First-principles data

r2SCAN+U predicts that MnAl2TeO8 in Cmmm (temperature: 300 K) has a frequency at which the normalised accumulated lattice thermal conductivity reaches 50% of 115 cm^-1 and a frequency at which the normalised accumulated lattice thermal conductivity reaches 90% of 319 cm^-1.